{"formula": "Pb₂HfTiO₆", "sg": "I4/m", "case": "+1.6% equibiaxial strain in (001), other strain components zero", "xc": "GGA-PBEsol", "⟨σ_∥⟩ (tension positive) [GPa]": 5.925}
{"formula": "GaNbC₂", "sg": "P6₃mc", "case": "(112̄0)-plane biaxial strain: +1.5%", "xc": "GGA-PBEsol", "⟨σ_∥⟩ (tension positive) [GPa]": 3.468}
{"formula": "hcp Cu", "case": "(112̄0)-plane biaxial strain: +2%", "xc": "GGA-PBEsol", "remark": "doubtful", "⟨σ_∥⟩ (tension positive) [GPa]": 5.333}
{"formula": "TaNb₂CN₂", "sg": "C2", "case": "(100)-plane biaxial strain: +2.4%", "xc": "LDA", "⟨σ_∥⟩ (tension positive) [GPa]": 14.21}
{"formula": "SrHfO₃", "sg": "P4/mbm", "case": "(110)-plane biaxial strain: -3%", "xc": "GGA-PBEsol", "⟨σ_∥⟩ (tension positive) [GPa]": -13.66}
{"formula": "Zn₂SeTe", "sg": "R3m", "case": "(0001)-plane biaxial strain: +1.2%", "xc": "GGA-PBEsol", "remark": "doubtful", "⟨σ_∥⟩ (tension positive) [GPa]": 1.283}
{"formula": "In₅AlN₆", "sg": "R3", "case": "(0001)-plane biaxial strain: -3.6%", "xc": "GGA-PBE", "⟨σ_∥⟩ (tension positive) [GPa]": -10.54}
{"formula": "HfSnSi2O8", "sg": "I-4m2", "case": "-1.5% biaxial strain in the (001) plane, other dimensions held", "xc": "GGA-PBEsol", "⟨σ_∥⟩ (tension positive) [GPa]": -7.732}
{"formula": "willemite-II Si3N4", "sg": "I-43d", "case": "-2.4% biaxial strain in the (111) plane", "xc": "GGA-PBEsol", "⟨σ_∥⟩ (tension positive) [GPa]": -15.46}
{"formula": "IrCo₂Cu₂Al₁₀", "sg": "P4mm", "case": "(001)-plane biaxial strain: +1%", "xc": "GGA-PBEsol", "remark": "doubtful", "⟨σ_∥⟩ (tension positive) [GPa]": 2.073}
{"formula": "In₆Sn", "sg": "C2/m", "case": "(001)-plane biaxial strain: -0.75%", "xc": "GGA-PBEsol", "⟨σ_∥⟩ (tension positive) [GPa]": -0.708}
{"formula": "YCuOS", "sg": "Pmm2", "case": "+2.4% equibiaxial strain in (001), other strain components zero", "xc": "GGA-PBEsol", "remark": "doubtful", "⟨σ_∥⟩ (tension positive) [GPa]": 6.189}
{"formula": "CaF2-type CoSi₂", "case": "(001)-plane biaxial strain: -1.2%", "xc": "PW91", "remark": "doubtful", "⟨σ_∥⟩ (tension positive) [GPa]": -2.196}
{"formula": "In5GaBi6", "sg": "P-4m2", "case": "-1.5% biaxial strain in the (100) plane", "xc": "GGA-PBEsol", "⟨σ_∥⟩ (tension positive) [GPa]": -0.822}
{"formula": "CdSiO₃", "sg": "C2/m", "case": "(100)-plane biaxial strain: -4.5%", "xc": "GGA-PBE", "⟨σ_∥⟩ (tension positive) [GPa]": -7.410}
{"formula": "cotunnite HfO₂", "sg": "Pnma", "case": "(100)-plane biaxial strain: -2.25%", "xc": "r²SCAN", "⟨σ_∥⟩ (tension positive) [GPa]": -11.76}
{"formula": "Ba₂TaSnO₆", "sg": "P4/mmm", "case": "(001)-plane biaxial strain: +3%", "xc": "GGA-PBEsol", "⟨σ_∥⟩ (tension positive) [GPa]": 8.800}
{"formula": "FePb₂TaO₆", "sg": "Fm3̄m", "case": "(111)-plane biaxial strain: -2%", "xc": "GGA-PBEsol", "⟨σ_∥⟩ (tension positive) [GPa]": -6.034}
{"formula": "CsSnBrI2 perovskite", "sg": "P4/mmm", "case": "+1.5% biaxial strain in the (001) plane", "xc": "rev-vdW-DF2", "⟨σ_∥⟩ (tension positive) [GPa]": 0.613}
{"formula": "Ba₂TiPbO₆", "sg": "Amm2", "case": "(001)-plane biaxial strain: +3%", "xc": "r²SCAN", "⟨σ_∥⟩ (tension positive) [GPa]": 6.978}
{"formula": "14H-SiC", "case": "(101̄0)-plane biaxial strain: +1.5%", "xc": "GGA-PBE", "⟨σ_∥⟩ (tension positive) [GPa]": 7.605}
{"formula": "In₅Sb₃As₂", "sg": "I4̄m2", "case": "(001)-plane biaxial strain: -1.5%", "xc": "vdW-DF2", "⟨σ_∥⟩ (tension positive) [GPa]": -0.710}
{"formula": "Pb₃SnTe₄", "sg": "P4/mmm", "case": "(001)-plane biaxial strain: -2.4%", "xc": "GGA-PBE", "⟨σ_∥⟩ (tension positive) [GPa]": -3.247}
{"formula": "Fe₂Si₃", "sg": "P4̄c2", "case": "(001)-plane biaxial strain: +1.5%", "xc": "GGA-PBEsol", "⟨σ_∥⟩ (tension positive) [GPa]": 6.005}
{"formula": "Ge₃Si₃N₈", "sg": "Pm", "case": "(001)-plane biaxial strain: +1.6%", "xc": "r²SCAN", "⟨σ_∥⟩ (tension positive) [GPa]": 6.521}
{"formula": "HfTa₂Nb₂N₅", "sg": "I4mm", "case": "(001)-plane biaxial strain: +0.75%", "xc": "GGA-PBE", "⟨σ_∥⟩ (tension positive) [GPa]": 5.341}
{"formula": "CoAsP", "sg": "P2₁", "case": "-3.6% equibiaxial strain in (001), other strain components zero", "xc": "GGA-PBE", "remark": "doubtful", "⟨σ_∥⟩ (tension positive) [GPa]": -16.55}
{"formula": "tetragonal WO₃", "sg": "P4/ncc", "case": "(001)-plane biaxial strain: +2.4%", "xc": "r²SCAN", "⟨σ_∥⟩ (tension positive) [GPa]": 3.968}
{"formula": "TiSiO₄", "sg": "P6₃mc", "case": "+1% equibiaxial strain in (0001), other strain components zero", "xc": "GGA-PBEsol", "⟨σ_∥⟩ (tension positive) [GPa]": 2.468}
{"formula": "Si5Ge2Sn3", "sg": "R3m", "case": "-4.5% biaxial strain in the (0001) plane, other dimensions held", "xc": "GGA-PBEsol", "⟨σ_∥⟩ (tension positive) [GPa]": -7.853}
{"formula": "sylvanite AuAgTe₄", "case": "(100)-plane biaxial strain: -1.5%", "xc": "GGA-PBEsol", "⟨σ_∥⟩ (tension positive) [GPa]": -1.163}
{"formula": "Tl2Ba2CuO6", "sg": "Cmce", "case": "-2.4% biaxial strain in the (001) plane, other dimensions held", "xc": "GGA-PBE", "remark": "doubtful", "⟨σ_∥⟩ (tension positive) [GPa]": -4.563}